Crystal, Space group, Case, Method, Volume [Å³/atom]
Ti2ZrBa3O9, P4/mmm, -1% biaxial strain parallel to (001), PBEsol, 13.1